{"compound": "F11 Nb1 O1 Sn3", "space_group": "P1", "method": "r²SCAN", "volume [Å³/atom]": 16.1}